Computed values

- amorphous phase of In-Ga-Zn-O with 1:2:1 cation stoichiometry, H atom (neighbours Ga at 1.62 Å (which has 3 O), In at 2.01 Å (4 O); nearest O at 2.51 and 2.69 Å) at an O vacancy holding one H (charge 0; as H on metal; the missing O was bonded to 1 In, 1 Ga and 1 Zn; nearest metals Ga at 1.8 Å, In at 2.1 Å, Zn at 2.5 Å, Ga at 2.9 Å and Zn at 3.1 Å): DFT (r2SCAN) (remark: not checked against measurements; a learned potential made the glass; it may ionize in a larger cell; this form is never the stable one in HSE06) Fermi contact term of the ¹H hyperfine interaction 48.7 MHz, smallest-magnitude principal value of the ¹H hyperfine tensor 43.6 MHz, ¹H hyperfine coupling tensor principal component (intermediate in magnitude) 43.8 MHz, ¹H hyperfine coupling tensor principal component (largest in magnitude) 58.6 MHz
- Cu3Au in Pm-3m, coherent twin boundary on (111), under 3% tensile strain along the plane's normal, counting the work against that constant stress: LDA on r²SCAN geometries (remark: not checked against measurements) planar fault energy 30.4 mJ/m²
- beta-Si₃N₄, P_{Si}-P_{Si}, lowest-energy structure taken separately for each charge: hybrid DFT (HSE06) (remark: the pair may not be bound; not checked against measurements) E(0/2+) - E_VBM 2.89 eV, pressure dependence of the (+2/0) level above EV, d(ET − EV)/dP 13 meV/GPa, d[EC − ε(+2/0)]/dP 0 meV/GPa
- gaseous CF3CF2CHF2⁻, doublet, much stretched, anion of: 1,1,1,2,2,3,3-heptafluoropropane: ωB97X-D3(BJ) (remark: the ion is at best metastable) Hirshfeld q_min(F) -0.52 e, Hirshfeld charge of the most positive fluorine atom -0.10 e, lowest Hirshfeld spin population on a single F atom 0.01, maximum Hirshfeld Nα − Nβ on one F atom 0.24
- reaction H2* → 2 H* on Ni-terminated δ-Ni2Si(100) (axes b < a < c): RPBE//rev-vdW-DF2 (remark: not checked against measurements) surface reaction energy ΔE, each adsorbate in its own cell 0.01 eV
- low-density a-InGaZnO₄ (ρ = 4.75 g/cm³), O atom (bonded to 2 Ga and 1 Zn at 1.89 to 1.96 Å), undefected host, quenched structure no. 5: r²SCAN with semicore states (remark: such values missed their lab check; a learned potential made the glass) ¹⁷O quadrupolar coupling constant C_Q 3.26 MHz
- aqueous [Pb(NH2OH)(H2O)5]²⁺, distorted pentagonal pyramidal, singlet, ligand bound by 1 O on N, protonated at amine N; ligand, in any protonation state: hydroxylamine: ωB97M-V/SMD//B3LYP-D4 with no outer waters q_IAO(Pb) 1.29 e, q_IAO(NH₂OH ligand) 0.19 e, average intrinsic atomic orbital (IAO) charge per coordinated water molecule 0.10 e, IAO charge on the most positive H 0.425 e
- Hf₀.₅Zr₀.₅O₂:C (Pca2₁, C on 6.25% of cation sites), unstressed, one Hf₁₅Zr₁₅C₂O₆₄ SQS, uniform polarization inversion, SA-type oxygen displacement across the cation planes, Pbcm structure on the path: DFT (PBEsol) (remark: the same calculation in r2SCAN+rVV10 missed its lab check; real films switch at far lower fields) ideal coercive field from the steepest point of the switching energy profile, forward 30.1 MV/cm, theoretical intrinsic coercivity from the steepest slope of the polarization-reversal path, backward 49.1 MV/cm
- Ga(OH)₂(H₂O)-SbH₂ (GaSb cluster model) + H2O at TS1 of aqueous Ga-Sb bond cleavage, 3 further explicit waters, in pure water, hydrolysis; at this point: H transfer: B3LYP-D4/C-PCM gallium–antimony separation along the bond to the leaving group 2.644 Å, magnitude of the unstable-mode frequency 921 1/cm
- gas-phase ligand exchange between NbCl₅ and SiH₂Cl₂ to form NbHCl₄ and SiHCl₃: transition-state theory with Eckart tunneling on CCSD(T)//ωB97X-D3(BJ) (remark: not checked against measurements; its basis overbinds saddles with such heavy atoms, so the barrier is probably too low) decadic logarithm of the reaction rate constant in cm³ per molecule per second at 100 °C in the high-pressure limit -24.7, decadic logarithm of the reaction rate constant in cm³ per molecule per second at 200 °C in the high-pressure limit -22.6, decadic logarithm of the reaction rate constant in cm³ per molecule per second at 300 °C in the high-pressure limit -21.3, decadic logarithm of the reaction rate constant in cm³ per molecule per second at 400 °C in the high-pressure limit -20.3
- polar orthorhombic (Pca21) ZrO2 with uncompensated vacancies on 3.12% of the O sites, (111) film at 0% biaxial strain, Zr32O62 cell: HSE06 on r²SCAN+rVV10 geometries (remark: not checked against measurements) calculated band gap (counting any defect levels) 2.2 eV
- bare ruthenium(0001), tetrakis(dimethylamido)hafnium adsorbed on a full inhibitor layer of diethyl sulfide (bound by Et2S → C2H5S* + C2H5*; 2.5 per nm²), surface cell area 1.57 nm², p = 10 Pa: transition-state theory on rev-vdW-DF2//r²SCAN+rVV10 (remark: not checked against measurements; with estimated vibrations) common logarithm of the fraction of sites occupied by the intact molecule at equilibrium at 250 °C, disregarding reactions -9.0
- Cl2 adsorbed on Si0.5Ge0.5(100)-(2×1), with one H on each dimer atom, coverage 0.82 per nm², intact: RPBE-D3//r²SCAN+rVV10 (remark: not checked against measurements; one random arrangement of the alloy; at best metastable, as a reacted form is lower in r2SCAN+rVV10) adsorption energy (negative if bound) -0.27 eV
- reaction BF₂(OH)(g) + e⁻ → BF(OH)⁺(g) + F(g) + 2e⁻: ωB97M-V//ωB97X-D3(BJ) (remark: not checked against measurements) thermochemical threshold at 0 K 14.77 eV
- wurtzite BeO in P63mc, Y on Be's site: DD-RSH-CAM (remark: this method missed its lab check) lowest value of q among the stable charge states -5 e
- IrSi in Pnma, isolated [100] nanowire with a diameter of 0.44 nm, made, 6 atoms per unit cell, composition Ir₃Si₃, T = 300 K, transport along the wire axis: DFT (r2SCAN) (remark: not checked against measurements; partly reconstructed from the ideal cut; magnetic here, unlike the bulk, perhaps spuriously; gapped, so only thermal carriers conduct and the value is very unsure) ballistic conductance 0.0015 G₀, G_ballistic/A 0.0008 ×10¹⁵ S/m², specific ballistic conductance (G/A) divided by its bulk value 0.0041, (σ/τ)/(σ/τ)_bulk at equal constant τ 0.0028
- gaseous RuH(PF3)3, name: hydridotris(trifluorophosphine)ruthenium: ωB97X-D3(BJ) largest phosphorus–ruthenium–phosphorus bond angle 102 degrees
- dissociative electron ionisation of isolated W(NH₂) (products: W, NH₂⁺, 2 e⁻): PBE0-D3(BJ)//ωB97X-D3(BJ) (remark: not checked against measurements; includes a large, rough spin-orbit shift; a ground state's spin is unsure) thermochemical threshold at 0 K 14.56 eV
- the gas-phase reaction SnCl2(C2H4) → SnCl2 + C2H4: a collision-limit estimate on ωB97M-V//PBE0-D3(BJ) (remark: not checked against measurements; a ligand is only loosely held; at the collision or kT/h limit) log10(k∞,max/s⁻¹) at 200 °C 13.0
- perovskite CaTiO3 with 2 Ta for Ti and 1 Ca vacancy in 8 formula units, lowest arrangement found, stress-free, space group P1, pseudocubic axes a ≤ b ≤ c: DFT (LDA) (remark: not checked against measurements) a 3.778 Å, lattice constant b 3.783 Å, lattice constant c 3.804 Å, unit-cell volume per formula unit (V/Z) 54.36 Å^3, average bond angle at the anions bridging octahedra 153.0 degrees, maximum deviation of the cell angles from 90° 1.3 degrees
- Si-I, Hᵢ-V_{Si}, lowest-energy structure taken separately for each charge: hybrid DFT (HSE06) formation energy relative to the unstrained crystal at -1.5% hydrostatic volume strain, defect charge 0 -101 meV, formation energy relative to the unstrained crystal at +1.5% hydrostatic volume strain, defect charge 0 77 meV, change in defect formation energy at -2% biaxial strain in the (001) plane, most favorable orientation, charge state 0 -487 meV, change in defect formation energy at +2% biaxial strain in the (001) plane, most favorable orientation, charge state 0 -30 meV, E_form(ε = -1%) − E_form(ε = 0), uniaxial σ ∥ [110], q = 0, lowest-energy orientation -203 meV, E_form(ε = +1%) − E_form(ε = 0), uniaxial σ ∥ [110], q = 0, lowest-energy orientation -17 meV
- V_O near the a-Al₂O₃/a-SiO₂ interface, 0.6 Å into the amorphous Al2O3 from interface 1, total charge +2, reaction: H in the O vacancy + H on a nearby anion → the vacancy + H2: HISS + transition-state theory with a kT/h prefactor (remark: one path at one site in one model; the H2 is bound to the site; not checked against measurements) log10 of the zero-point-energy-corrected forward reaction frequency in Hz (s⁻¹) at 125 °C -0.8, log10 of the zero-point-energy-corrected forward reaction frequency in Hz (s⁻¹) at 400 °C 5.0, zero-point-corrected log10 of the reverse reaction rate in s⁻¹ at 125 °C 10.5, zero-point-corrected log10 of the reverse reaction rate in s⁻¹ at 400 °C 11.7
- pristine C54-TiSi₂(001), reaction [C2H6N]* + HfCl4 → Cl* + [C2H6N]HfCl3 at a full inhibitor layer of (dimethylamino)trimethylsilane (bound by SiMe3(NMe2) → SiC3H9* + C2H6N*; 1.3 per nm²), surface cell area 1.57 nm², p = 10 Pa: transition-state theory on optB88-vdW//r²SCAN+rVV10 (remark: not checked against measurements; from a constrained structure, not a true saddle; the slab has a lower form; the top may be a constrained point on the way into the layer; with estimated vibrations) Arrhenius activation energy of the surface reaction starting from the adsorbed state at 250 °C 0.07 eV, log10 k_fwd (k_fwd in s⁻¹, adsorbed reactant) at 250 °C 12.8, log10 of the reaction probability per surface collision at 250 °C -0.1
- adatom of aluminum on the Al-terminated (110) facet of the C2/m phase of CuAl, ideally cut from the bulk at the most stable terminating plane, unit-cell β of 125°: DFT (r2SCAN) (remark: not checked against measurements; this ideal face wouldn't be stable in equilibrium; the path runs obliquely to this direction) Vineyard attempt frequency along [11̄0] 8.0 THz, magnitude of the imaginary frequency at the saddle point, along [11̄0] 1.4 THz
- reaction Ni(iPr-amd)2* + H* → Ni(iPr-amd)* + HiPr-amd* on Al/Ni-terminated NiAl(110), HiPr-amd: N,N'-diisopropylacetamidine, iPr-amd: N,N'-diisopropylacetamidinate: rev-vdW-DF2 (remark: this method puts whole depositions too far uphill) surface reaction energy ΔE, each adsorbate in its own cell -1.22 eV
- Ti2N in P42/mnm, Si on N's site: optB86b-vdW on r²SCAN geometries (remark: not checked against measurements) dissolution energy of Si with bulk Si and N₂ as reference states 5.58 eV
- Ta2C in P-3m1, interstitial Al: optB86b-vdW on r²SCAN geometries (remark: not checked against measurements) solution energy of Al relative to bulk Al 5.17 eV
- clean (110) face of InP, reaction N (adatom) + P (top layer) → N (top layer) + P (adatom) (an adatom's exchange into the top layer), A = 1.47 nm² per surface cell: rev-vdW-DF2//r²SCAN+rVV10 (remark: not checked against measurements; its electronic state is in doubt) reaction barrier starting from an intermediate, E_act 1.75 eV, ΔE‡_rev (referenced to an intermediate) 1.46 eV
- gas-phase dissociative ionization e⁻ + MoMe(CO)2 → Mo(CO)2 + CH3⁺ + 2 e⁻: CCSD(T)//ωB97X-D3(BJ) (remark: not checked against measurements; some of this molecule's thresholds have a large triples correction; a ground state's spin is unsure) thermochemical threshold at 0 K 12.38 eV
- ZrAl₃ in I4/mmm, anti-site disordering, D023 phase, LRO parameter η = 0.49, with 1 fully ordered and 0 fully disordered: DFT (PBEsol) (remark: a cell changed shape, which a film might not allow) g(EF), electronic density of states per atom at the Fermi level 0.50 states/(eV atom), ΔE per atom with respect to the ideal crystal 0.243 eV/atom
- (111)-oriented NiSi₂ surface in Fm3̄m, outer planes as cut: Si/Ni/Si/Si at depths of 0.0/0.8/1.6/3.1 Å: rev-vdW-DF2 (remark: not checked against measurements; in this method the crystal is unstable against its neighbouring phases) surface energy σ 1.2 J m-2
- ZnIr₅Mg₂B₂ in P4/mbm, crystal structure from r2SCAN: HSE06 + Boltzmann transport with a constant relaxation time (remark: the same calculation in r2SCAN missed its lab check on Hall coefficients for a constant mean free path; a component's sign depends on the scattering that is assumed; so anisotropic that a polycrystal's value can lie far from the mean) ordinary RH (B ∥ a, B → 0, 295 K) 1.47 ×10⁻¹⁰ m³/C, initial slope dρ_H/dB of the ordinary Hall resistivity at 295 K for B ∥ c (negative if electron-like) 1.39 ×10⁻¹⁰ m³/C, orientationally averaged weak-field ordinary Hall coefficient at 295 K 1.45 ×10⁻¹⁰ m³/C